Cu2Al2TeSe3 in C2 / HSE06, of the electrons alone, at long wavelengths / linear birefringence 0.009 / refractive index (RI) 2.576
AlInSb2 in P-4m2, No. 115 / r2SCAN+rVV10 / rigidity modulus 27 GPa / modulus of elasticity 68 GPa
Pt5Al2O4 in R3m, (0001) surface / DFT (r2SCAN) / vacuum work function 4.6 eV
Sn5SeS4 in Cmc21, temperature: 600, bands: hse06, carriers: holes, doping: 19 / perturbation theory (r2SCAN) / clamped-ion permittivity ε∞ used for AMSET transport calculations 10.8
Zr3N4 in Fd-3m / DFT (r2SCAN) / magnetization M 0.0 Bohr magnetons per atom
Fe2DyB6 in Immm, No. 71 / DFT (r2SCAN) / mean atomic volume 9 Å³/atom
MgZrN2 in R-3m, temperature: 300 / DFT (r2SCAN) / c-axis lattice thermal conductivity at 300 K from the Boltzmann transport equation with r2SCAN 10.53 W m⁻¹ K⁻¹ / relative increase in r²SCAN κ_lat at T = 300 K on removing phonon-isotope scattering 3.3 %
CrMg2Na4SiO8 in P1, No. 1 / r2SCAN+U / D_calc 2.78 g/cm³ / signed distance to the hull of all other phases (positive above) 49 meV/atom
BiCs2Te2I in P-3m1, No. 164 / r2SCAN+rVV10 / mean atomic volume 44 Å³/atom
Ga4Mg7Ba2Cs2F24(111) slab in Fd-3m, No. 227 / DFT (r2SCAN) (remark: may be polar) / specific surface energy 0.5 J/m2
YB12 in Fm-3m, (111) surface / DFT (r2SCAN) / specific surface energy 3.0 J/m2
Be2OsFe2Si3 in P4/mmm, No. 123 / DFT (r2SCAN) / mean atomic volume 10 Å³/atom
C54 TiSi2 in Fddd / DFT (r2SCAN) / photon-energy span of the hyperbolic band 0.00 eV / C* (CIE L*C*h) 4 / CIELAB L* 75 / a* -1 / CIE b* 3 / lowest principal plasma energy 5.07 eV
InSc2CuS4 in R3m, No. 160 / DFT (r2SCAN) / magnetization M 0.0 Bohr magnetons per atom
Bi5Ti3Cs in P6/mmm, No. 191 / r2SCAN+rVV10 / magnetization M 0.0 Bohr magnetons per atom
GaYLuSbO7 in Imma, No. 74 / DFT (r2SCAN) / mean atomic volume 12 Å³/atom
sodium trioxovanadate(V) in R-3, No. 148 / r2SCAN+rVV10 / bulk modulus B 99 GPa
Ni6Sm3Sb5 in P21/m, No. 11 / r2SCAN+rVV10 / rigidity modulus 39 GPa / modulus of elasticity 105 GPa
Sn3CaS4 in R3, No. 146 / r2SCANh / theoretical minimum direct energy gap 1.65 eV / theoretical band gap in the presence of spin-orbit coupling 1.53 eV / D_calc 4.26 g/cm³ / signed distance to the hull of all other phases (positive above) 60 meV/atom
CuKSb2Te4 in R3m, No. 160 / r2SCANh / formation energy from the elements -0.3 eV per atom
LaSrC4 in P2/c, No. 13 / DFT (r2SCAN) / rigidity modulus 29 GPa / modulus of elasticity 76 GPa
GeSi2 in P-3m1 / r2SCAN+rVV10 / magnetization M 0.0 Bohr magnetons per atom
Al2TaO4N in Pnma / DFT (r2SCAN) (remark: without LO-TO splitting) / ω_max(Γ) 953 cm⁻¹
W2AlLiSi3N8 in P21/m, No. 11 / DFT (r2SCAN) / rigidity modulus 91 GPa / modulus of elasticity 218 GPa
NbGa2Al in I4/mmm, (101) surface / DFT (r2SCAN) / specific surface energy 1.7 J/m2
BNSe in P21, No. 4 / r2SCAN+rVV10 / magnetization M 0.0 Bohr magnetons per atom
rhombohedral copper scandium oxide / r2SCAN+U / magnetization M 0.0 Bohr magnetons per atom
BeCdTe2 in P-4m2, No. 115 / DFT (r2SCAN) / formation energy from the elements -0.5 eV per atom
D019 PtCo3 in P63/mmc, No. 194 / DFT (r2SCAN) / formation energy from the elements -0.1 eV per atom
BaGaBO3F2 in P63/m, No. 176, temperature: 300 / hybrid DFT (HSE06) / c-axis lattice thermal conductivity at 300 K from the Boltzmann transport equation with HSE06 1.50 W m⁻¹ K⁻¹
TaHfSrTlO6 in P4/nmm, No. 129 / DFT (r2SCAN) / rigidity modulus 103 GPa / modulus of elasticity 260 GPa
AgNaSb2 in Pna21, No. 33, temperature: 900, bands: hse06, carriers: electrons, doping: 19 / phonons at Γ and the response to a field (r2SCAN) / AMSET input static dielectric constant ε0 17.1 / effective polar optical phonon energy 13 meV